compound & space group & theory & a-axis length [Å] & b lattice parameter [Å] & c [Å] \\
\hline
InGa2Al5P8 & Pm & r²SCAN & 6.410 & 3.893 & 13.51 \\